Sc-doped wurtzite AlN with Sc on 16.7% of cation sites, (0001) layer under equibiaxial strain of -1%, one Al$_{40}$Sc$_8$N$_{48}$ special quasi-random cell, domain-wall-free polarity inversion through the h-BN-like layered structure by LDA → P$_s$ along c (ΔP/2) 129.8 μC/cm²